Computed values

ωB97X-D3(BJ) gives gaseous MnCp(CO)2(PH3)⁻ (doublet, in loosely held pieces, anion of: dicarbonyl(cyclopentadienyl)(phosphine)manganese) a zero-point energy of 3.411 eV.
ωB97X-D3(BJ) predicts that gaseous Co(iPr-amd)2⁺ (triplet, cation of: bis(N,N'-diisopropylacetamidinato)cobalt) has a zero-point energy of 13.465 eV.